Task: estimate the r²SCAN+U result for trigonal CoPdTeO6 (space group #163).
Answer: calculated bandgap energy 1.8 eV

Q: What does r2SCAN give for V4FeRu3 (space group Pmmm)?
A: The resistivity–mean free path product along the worst axis is 11.8 ×10⁻¹⁶ Ω m² and the spin polarization of the current is -24 %.

Q: What does r2SCAN give for tetragonal SrPdIn2Ge (space group #107)?
A: The ΔEf is -0.6 eV atom⁻¹.

Task: estimate the r2SCAN result for tetragonal Zr3Pd4Sb4 (space group #121).
Answer: CBM effective mass 0.84 m_e

Task: estimate the r²SCAN+rVV10 result for triclinic C26H34I2N6Ni (space group #2).
Answer: energy offset between the first and second valence bands 0.01 eV

Task: estimate the r2SCAN result for orthorhombic RbNpWO6 (space group #74).
Answer: CBM effective mass 1.40 m_e

Q: What does r2SCAN give for rhombohedral Ca2Au15In2 (space group #166)?
A: The ΔEf is -0.3 eV atom⁻¹.

Q: What does r2SCAN give for monoclinic Ba3Au3Sn (space group #12)?
A: The ΔEf is -0.7 eV atom⁻¹.

Task: estimate the r2SCAN result for tetragonal KAgF4 (potassium tetrafluoroargentate(III)) (space group #140).
Answer: modulus of elasticity in shear 9.9 GPa, tensile modulus 26.6 GPa, negative ratio of transverse to axial strain 0.34, ρ_calc 3.75 g/cm^3, bulk modulus −V(∂P/∂V) 27.3 GPa and elastic anisotropy (universal index) 0.54
Measurements on it find a density of 3.81 g/cm³ (KBrF4 type, powder, X-ray density).

Task: estimate the r2SCAN result for HfZr3C2Te2 (space group P3m1).
Answer: density of states at the Fermi energy including spin-orbit interaction 0.20 per eV per atom

Q: What does r²SCAN+rVV10 give for FrICl6 (space group R-3m)?
A: The ΔEf is -0.8 eV atom⁻¹.

Q: What does r2SCAN give for skutterudite PrFe4As12?
A: The mean atoms-in-molecules (AIM) charge on Pr is 1.66 e, the mean atoms-in-molecules (AIM) charge on Fe is 0.25 e and the mean atoms-in-molecules (AIM) charge on As is -0.22 e.

Q: What does r²SCAN+U shifted to the HSE06 gap give for NiCr3P6Te2O24 (space group P1)?
A: The RI (long-wavelength limit) is 1.90, the ε_inf is 3.60, the 589 nm refractive index is 1.97, the long-wavelength birefringence is 0.144, the birefringence Δn at 589 nm is 0.177 and the lowest photon energy with direct absorption coefficient α_dir ≥ 1 μm⁻¹ is 2.77 eV.

Task: estimate the r²SCAN+rVV10 result for tetragonal La2YBi2 (space group #127).
Answer: bulk elastic modulus 54 GPa

Q: What does r2SCAN give for YSc2MgAu4 (space group R-3m)?
A: The width of the hyperbolic region is 0.00 eV and the mean interband ε″ (800–2500 nm) is 50.

Q: What does r2SCAN give for LiCuHfSeS2 (space group Cmcm)?
A: The convex hull distance ΔE_hull is 43 meV per atom, the cohesive energy is 4.66 eV atom⁻¹, the ρ_calc is 5.72 g/cm^3 and the E_form (SOC) is -1.284 eV atom⁻¹.

Task: estimate the r2SCAN result for monoclinic Mn2TiS4 (space group #12).
Answer: bulk-to-shear modulus ratio 2.06, vl 5.53 km s⁻¹, speed of sound (transverse waves) 3.00 km s⁻¹, mean sound velocity vm 3.35 km s⁻¹, ΘD 381 K and amorphous limit of the lattice thermal conductivity 0.94 W m-1 K-1

Task: estimate the r2SCAN result for monoclinic Co3Ni4Ir (space group #12).
Answer: magnetization 1.18 T and DOS spin polarization at EF -61 %

Task: estimate the r²SCAN+rVV10 result for triclinic C17H14N2O2 (space group #2).
Answer: electron effective mass at 3° from the b axis 5.1 m_e and electron effective mass along an axis tilted 17 degrees from [10−1] 30 m_e

Task: estimate the r2SCAN result for hexagonal CaRh3GeSi (space group #187).
Answer: plasma frequency 5.00 eV, root-mean-square Fermi velocity 6.92 ×10⁵ m/s, λ × ρ0 14.5 ×10⁻¹⁶ Ω m², lowest plasma frequency ωp 2.98 eV, highest plasma frequency ωp in any direction 7.56 eV and resistivity–mean free path product along the best axis 6.87 ×10⁻¹⁶ Ω m²

Q: What does r2SCAN give for monoclinic La3Y2TaN6 (space group #12)?
A: The 5d orbital population per Ta atom (occupied states) is 2.7, the occupied Ta 5d band centre relative to EF is -4.17 eV, the 2p orbital population per N atom (occupied states) is 4.0 and the occupied N 2p band centre relative to EF is -3.37 eV.

Task: estimate the r²SCAN+rVV10 result for tetragonal Cs4GeS4 (space group #137).
Answer: ab-plane effective electron mass 0.81 m_e and effective mass of electrons along the crystallographic c axis 0.80 m_e

Task: estimate the r²SCAN+rVV10 shifted to the HSE06 gap result for triclinic ScPSe2S2 (space group #2).
Answer: refractive index n at 33° from [010] (λ = 589 nm) 2.64, principal index of refraction at λ = 589 nm with vibration direction 32° from c 2.77 and refractive index at 589 nm for light polarized at 9° to a 2.99

Q: What does r²SCAN + spin-orbit coupling give for tetragonal Cu2AlBSe4 (space group #82)?
A: The spin-orbit split-off energy is 0.14 eV, the spin splitting of the valence band is 18 meV, the VB spin-splitting coefficient α is 0.29 eV Å and the magnitude of the conduction-band spin splitting is 0.00 meV.